TlAuSe (thallium gold selenide) (Pmma)
functional: HSE06 with spin-orbit coupling
calculated band-gap energy: 0.38 eV